DFT results

formula; symmetry; case; method; remark; result
a-InGaZnO (In:Ga:Zn = 1:3:2); -; "O atom (neighbours Ga at 1.83 Å (which has 4 O), Ga at 1.87 Å (4 O), Zn at 1.97 Å (4 O); 2.55 Å from the defect) at an O vacancy holding one H (charge +1; as H on metal; the missing O was bonded to 3 Ga and 1 Zn; nearest metals Ga at 1.8 Å, Ga at 2.2 Å, Ga at 2.3 Å, Zn at 2.3 Å and Ga at 2.9 Å)"; HSE06 on r²SCAN geometries; "such values missed their lab check; a learned potential made the glass"; "¹⁷O quadrupole coupling C_Q (eQV_zz/h) 5.35 MHz; asymmetry parameter η of the electric field gradient tensor 0.28"
amorphous HfO2 with 6.7 OH per nm²; -; Hf atom (bonded to 4 Cl, and to 2 O of the surface) of intact adsorbed HfCl4, coverage 0.84 per nm²; PBEsol ΔSCF on r²SCAN+rVV10 geometries; "not checked against measurements; one small patch, and a learned potential made the glass; less sure for a transition metal in a compound"; Hf 4f7/2 CLS relative to Hf coordinated to 4 Cl in an isolated HfCl4 molecule -2.58 eV
the reaction CH2NCH2* → CH2N* + CH2* on Si-terminated tetragonal WSi2(112); -; -; rev-vdW-DF2; "this method missed its lab check; the surface itself rearranges"; intrinsic activation energy of the surface step, from the adsorbed reactant 1.83 eV
cleavage of the In–N bond by H3PO4 in water for the In(OH)2(H2O)-NH2 cluster model of InN; -; 3 extra explicit H2O, [etchant] = 1 M, incoming ligand coordinates to the metal first; ωB97M-V/SMD//B3LYP-D4; "this method missed its lab check; the change with temperature is unreliable; the metal has fewer neighbors than in many solids, so may react far more easily than its film; the metal may hold too few waters; ωB97M-V's barriers on metals are below measured ones"; "Gibbs free energy of activation ΔG‡ at 80 °C for the greatest climb from the reactants or any previously reached minimum 63.3 kJ mol⁻¹; log10 k (Eyring, per bond, k in s⁻¹, 80 °C, 1 M etchant) 3.5; Gibbs free energy of activation ΔG‡ at 160 °C for the greatest climb from the reactants or any previously reached minimum 64.1 kJ mol⁻¹; log10 k (Eyring, per bond, k in s⁻¹, 160 °C, 1 M etchant) 5.2"
Si2CN4; Aea2; interstitial Cl; DD-RSH-CAM; "a lower state may be missing; this method missed its lab check on levels"; "zero-phonon line for electron capture in charge state 0 4.76 eV; Franck–Condon shift for electron capture at charge 0 1.38 eV; ⟨ħω⟩ (e⁻ capture, initial q = 0) 77 meV; classical ΔEb for nonradiative electron capture at charge 0 2.05 eV; PL band maximum ħω_max for radiative capture of a CBM electron in charge state 0 3.37 eV; spectral width of the emission at T = 300 K (e⁻ capture, initial q = 0) 0.81 eV"
otherwise Cl-covered Si(001) with a (2×1) reconstruction; -; reaction SiH3CH3(g) → SiH2CH3* + H* (dissociative adsorption) at the two atoms of one dimer (bare Si and bare Si), 2.36 nm² slab cell; r²SCAN+rVV10; -; "zero-point vibrational contribution to the activation energy out of the adsorbed precursor state -0.04 eV; difference in zero-point energy between the transition state and the separated reactants 0.01 eV; zero-point vibrational contribution to ΔE_ads in the pre-reaction state 0.04 eV; change in zero-point energy from the separated reactants to the product 0.06 eV"
the aqueous oxidation of the Si-Si bond of Si(SiH3)F2-SiH3 (a cluster model of silicon) by H2O2 with F⁻; -; 3 further explicit waters, etchant at 1 mol/L, its parts already together, multistep oxidation; PBE0-D3(BJ)/SMD//B3LYP-D4; this method missed its lab check; "Gibbs free energy barrier at 25 °C (largest rise from the reactants or any preceding minimum, including off-path minima) 34.2 kJ mol⁻¹; log10 of the per-bond transition state theory rate in s⁻¹ at 25 °C with 1 M preformed etchant complex 6.8"
Rh (rhodium metal); No. 225; free-standing 0.4 nm thick (110) film, 3 monolayers, 300 K, transport along [1-10]; PBEsol on rescaled r²SCAN geometries; "not checked against measurements; functionals differ widely on its moments"; "ballistic conductance per unit width G/W 9.81 G₀/nm; Sharvin conductance per unit area 1.90 ×10¹⁵ S/m²; area-normalized ballistic conductance relative to bulk 0.815; σ/σ_bulk (same constant τ) 0.634; majority-spin ballistic conductance fraction G_maj/(G_maj + G_min) 53 %"
amorphous Al2O3 between W(110) electrodes with 6.2 more O per nm²; -; "O atom (bonded to 1 Al at 1.81 Å and 3 W at 2.03 to 2.15 Å; 3.0 Å from the defect's centre; 1.1 Å outside the electrode's outer plane) at Cl on O's site (1.8 Å into the amorphous Al2O3 from the electrode's outer plane) in a stack"; PBEsol ΔSCF on r²SCAN geometries; "atoms' shifts narrowly missed their lab check; one small model of the interface; the stack has a lower, rebuilt form; includes a wider rearrangement of the stack; atoms move off their sites; the oxide's binding energies are probably too high"; Fermi-level-referenced O 1s binding energy (calibrated with one measured line) 531.78 eV
an isolated pair of neutral Zr and Cd atoms; -; lowest electronic state found, classical scattering by the repulsive part of the potential, Zr striking Cd at rest, by laboratory energy; scalar-relativistic r²SCAN; not checked against measurements; "nuclear stopping cross-section εn at an incident energy of 181 eV 453 eV Å²; nuclear stopping cross-section εn at an incident energy of 543 eV 854 eV Å²; nuclear stopping cross-section εn at an incident energy of 1812 eV 1620 eV Å²; nuclear stopping cross-section εn at an incident energy of 5435 eV 2600 eV Å²"
a-InGaZnO (In:Ga:Zn = 2:1:2); -; "O atom (bonded to 2 In and 2 Ga; 2.43 Å from the defect) at an O vacancy (charge 0; the missing O was bonded to 1 In and 2 Ga; nearest metals Ga at 1.2 Å, In at 1.9 Å, Ga at 2.1 Å, Ga at 3.3 Å and Zn at 3.4 Å)"; HSE06 on r²SCAN geometries; "such values missed their lab check; a learned potential made the glass; it may ionize in a larger cell"; ¹⁷O quadrupole coupling C_Q (eQV_zz/h) -3.56 MHz
amorphous Al2O3 on amorphous SiO2; -; "O atom (bonded to 3 Al at 1.77 to 1.88 Å; 2.3 Å from the defect's centre; 3.7 Å into the amorphous Al2O3 from the interface) at interstitial H (charge -1; 2.2 Å into the amorphous Al2O3 from the interface) in a stack"; r²SCAN ΔSCF on HSE06 geometries; "atoms' shifts narrowly missed their lab check; one small model of the interface; includes a wider rearrangement of the stack"; EB − ⟨EB⟩ for O 1s (average taken inside the amorphous Al2O3 without the defect) -0.30 eV
SiH3SiH2* + SiH3* formation from Si3H8* on the (210) plane of TiSi with a terminating Si layer (unit cell edges b < c < a); -; -; harmonic transition-state theory on rev-vdW-DF2; "this method missed its lab check on barriers; an adsorbate has partly split; it probably has a faster way to split"; "log10 of the forward rate constant in s⁻¹ at 200 °C 11.2; log10 of the forward rate constant in s⁻¹ at 300 °C 11.5; log10 of the forward rate constant in s⁻¹ at 400 °C 11.7"
gas-phase reaction Cu(nacnac) → Cu + nacnac; -; nacnac: N,N'-dimethyl-2,4-pentanediiminato; a collision-limit estimate on PBE0-D3(BJ); not checked against measurements; "log10 of the upper limit to the high-pressure-limit rate constant (s⁻¹) at 200 °C -18.4; log10 of the upper limit to the high-pressure-limit rate constant (s⁻¹) at 300 °C -12.1; log10 of the upper limit to the high-pressure-limit rate constant (s⁻¹) at 400 °C -7.6"
amorphous Si2N2O with 1.7 NH2, 3.4 OH and 3.4 NH per nm²; -; "surface O atom (bonded to H and Si; 1.0 Å below the surface's top heavy atom; one of 3 alike)"; PBEsol ΔSCF on r²SCAN+rVV10 geometries; "its lab check passed, but had no case like this; one small patch, and a learned potential made the glass; the surface is metastable, as it has a lower form"; "O 1s ionization potential (IP, relative to vacuum, aligned to one experimental line) 537.03 eV; O 1s chemical shift referenced to the substrate's own O 1s line 0.68 eV"
wurtzite aluminum nitride; -; substitutional O on the N site (O_N), charge state -1, off-center O, free-carrier scattering neglected, defect concentration 1×10²⁰ cm⁻³; HSE06 (partly with r²SCAN force constants) + T-matrix and Boltzmann transport; "the same calculation in r2SCAN missed its lab check on dopants that give free carriers; the defect's scattering is probably a little low"; "average phonon-defect scattering rate at 2 THz 98 ns⁻¹; average phonon-defect scattering rate at 3 THz 43 ns⁻¹; average phonon-defect scattering rate at 4 THz 30 ns⁻¹; average phonon-defect scattering rate at 6 THz 120 ns⁻¹; average phonon-defect scattering rate at 8 THz 110 ns⁻¹; average phonon-defect scattering rate at 12 THz 120 ns⁻¹"
(0001) surface of GaN with three fluorine atoms for every four outermost gallium atoms; -; "surface N atom (bonded to 4 Ga; 2.6 Å below the surface's top heavy atom; one of 5 alike)"; HSE06 ΔSCF on r²SCAN+rVV10 geometries; "its lab check passed, but had no case like this; the slab has an unscreened polarization field; the slab's own field lowers the top's lines by roughly 0.2 eV against the substrate's"; N 1s chemical shift referenced to the substrate's own N 1s line -0.34 eV
Ruddlesden-Popper-type Sr3Hf2O7; -; (001) film at 0% biaxial strain, space group Cmc21, the ideal Ruddlesden-Popper cell's axes a ≤ b, single domain at 0 K and fixed strain; r²SCAN+rVV10 with PBEsol's Born charges and ε∞; not checked against measurements; "large-signal εr (E ⊥ film plane, ±1 MV/cm) 16.7; P_ind normal to the film (E = 1 MV/cm) 1.39 μC/cm2; energy stored per unit volume at a through-thickness field of 1 MV/cm 0.69 J/cm³"
*C2H4 → *CH2CH + *H over Mo(110); -; -; RPBE//rev-vdW-DF2; not checked against measurements; reaction energy with each species adsorbed separately -0.41 eV
gas-phase dissociation AlMeF2 → AlF2 + CH3; -; -; B2GP-PLYP-D3(BJ)//ωB97X-D3(BJ); not checked against measurements; energy required to break the bond at T = 0 K 3.55 eV
NiAl; Pm-3m; P migration by the interstitial mechanism, under 1 bar of P2, as if the solution stayed dilute and no compound formed; PBEsol + harmonic transition-state theory on rescaled r²SCAN geometries and vibrations; not checked against measurements; "log10 P (permeability in atoms/m/s, T = 100 °C) -21.9; log10 P (permeability in atoms/m/s, T = 400 °C) -4.2; log10 P (permeability in atoms/m/s, T = 800 °C) 3.9"
reaction Si(OH)3-OAl(OH)2(H2O) + HF + H3O⁺ (aqueous Si–O cleavage, Al silicate cluster model); -; reactants plus 3 explicit H2O, preformed etchant complex conc. 1 M, associative mechanism; ωB97M-V/C-PCM//B3LYP-D4; "this method missed its lab check; the metal has fewer neighbors than in many solids, so may react far more easily than its film; the metal may hold too few waters; forms with a further bridge, which can be much lower, were left out"; "Gibbs free energy of activation ΔG‡ at 25 °C for the greatest climb from the reactants or any previously reached minimum 67.6 kJ mol⁻¹; log10 of the per-bond transition state theory rate in s⁻¹ at 25 °C with 1 M preformed etchant complex 1.0"
bilayer of a-Al2O3 on top of a-InGaZn4O7; -; "In atom (bonded to 5 O at 2.04 to 2.40 Å; 6.6 Å into the amorphous InGaZn4O7 from the interface) in a stack"; r²SCAN ΔSCF on HSE06 geometries; "atoms' shifts narrowly missed their lab check; one small model of the interface"; In 3d core-electron binding energy shift (ΔCEBE), with the a-InGaZn4O7 interior average set to zero 0.08 eV
single Bi atom on freestanding 1H-MoSe2 monolayer with two adjacent Se column vacancies (four Se atoms missing); -; adsorption minimum, periodically repeated 77-atom sheet; r²SCAN+rVV10; -; "HOMO energy relative to the vacuum level on the atom's side -5.27 eV; ε_LUMO relative to E_vac on the atom's side -4.89 eV"
β-phase Si3N4 (0001) surface functionalized with NH2 at 6.0 groups/nm² and NH at 6.0 groups/nm²; -; "etch step (*N)2(*NH)SnF + HF(g) → (*N)2SnF2···*NH2 (HF adding across the Sn-N back bond (to *NH); Sn in place of the reacting Si atom), periodic slab with a lateral area of 1.50 nm²"; RPBE//r²SCAN+rVV10; not checked against measurements; "E_ads of the reactant (negative if bound) -0.45 eV; reaction energy ΔEr (product relative to isolated reactants) -0.61 eV"
GaAs (gallium(III) arsenide); No. 216; Zn on Ga's site at the Ga core of the 30° Shockley partial, Burgers vector 1/6⟨112⟩, line along ⟨110⟩, glide plane (111), core structure: glide set, with its core atoms paired along the line, one defect per 16.0 Å of line; r2SCAN meta-GGA; "not checked against measurements; includes the potential of a charged line, which depends on the cell"; ε(+1/-1) − E_VBM,bulk at the core 0.57 eV
amorphous In-Ga-Zn oxide (In:Ga:Zn = 10:1:1); -; "O atom (bonded to 2 In, 1 Ga and 1 Zn; 3.00 Å from the defect) at interstitial H (charge -1; as H on metal; nearest metals Zn at 1.8 Å, In at 2.0 Å, In at 2.1 Å, Zn at 3.2 Å and In at 3.3 Å)"; r2SCAN meta-GGA; "not checked against measurements; a learned potential made the glass; usually not the lowest form at this charge; without the cell's charged background, about 0.2 eV higher per unit of positive charge; with the core hole its sign may differ"; "O 1s binding energy shift in the initial-state approximation, relative to the O mean in the pristine film -0.05 eV; O 1s binding energy shift in the initial-state approximation, relative to the same atom without the defect 0.09 eV"
*Al(CH3)I2 → *Al(CH3)I + *I over Cu(111); -; -; r²SCAN+rVV10//rev-vdW-DF2; "this method puts whole depositions too far uphill; a bond is so stretched that an adsorbate may be little more than its pieces"; reaction energy with each species adsorbed separately -0.06 eV
AlN (wurtzite), Mg content 8.33% and Hf content 8.33% of cation sites; -; film orientation (0001), +2% biaxial strain, Al40Mg4Hf4N48 simulation cell, one quasi-random structure; r²SCAN+rVV10; -; "mean atomic charge of Al from Bader analysis 2.49 e; mean atomic charge of Mg from Bader analysis 1.70 e; mean atomic charge of Hf from Bader analysis 2.34 e; mean atomic charge of N from Bader analysis -2.42 e"
gaseous Pt(thd)2; -; thd: 2,2,6,6-tetramethyl-3,5-heptanedionato; PBE0-D3(BJ); -; "molecular dipole moment 0.01 D; HOMO energy level -5.87 eV; computed HOMO-LUMO energy gap 4.60 eV; zero-point energy (ZPE) 1489.5 kJ mol⁻¹; standard molar entropy S°_m(298 K) 799 J/(mol K); wavenumber of the strongest IR-active mode in the harmonic approximation 1569 cm-1"
a-InGaZnO (In:Ga:Zn = 2:2:1); -; "O atom (of a hydroxyl; neighbours Ga at 1.87 Å (which has 4 O), In at 2.21 Å (5 O); H at 0.978 Å; 0.98 Å from the defect) at interstitial H (charge -1; as a hydroxyl; nearest metals Ga at 2.5 Å, In at 2.7 Å, Ga at 3.2 Å, In at 3.2 Å and Ga at 3.5 Å)"; r²SCAN ΔSCF; "a learned potential made the glass; it may ionize in a larger cell; metals trap two of the electrons, and in HSE06 such forms are almost never as stable as charge +1; includes a lasting rearrangement of the glass; without the cell's charged background, about 0.2 eV higher per unit of positive charge"; core-electron binding energy shift ΔCEBE of O 1s from the O mean in the defect-free film 1.57 eV
a-Al2O3 with an OH site density of 7.2 sites/nm²; -; "reaction BuNH2* → BuNH2 at a full inhibitor layer of butylamine (bound by BuNH2 + OH* → C4H10N* + H2O; 3.6 per nm²), lateral cell area: 1.11 nm²"; rev-vdW-DF2//r²SCAN+rVV10; "r2SCAN+rVV10 missed its lab check on layers' densities and losses; one patch of a glass that a learned potential made; the gaseous product is hardly bound there; the slab has a lower form"; ΔE_rxn to the adsorbed products 0.83 eV